Calculated properties

| Compound | Space group | Case | Method | Substitution energy [eV] |
|---|---|---|---|---|
| In2S2Se | I41md | Po substituting for S, 1 in 16 | HSE | 0.73 |